Computed values

| Crystal | Space group | System | Functional | γ$_{surf}$ [J m⁻²] |
|---|---|---|---|---|
| Al2WO6 | P42/mnm | (211) surface | r2SCAN meta-GGA | 1.16 |
| Hf$_{6}$Ge$_{11}$ | P1 | (212) surface plane | r2SCAN meta-GGA | 1.36 |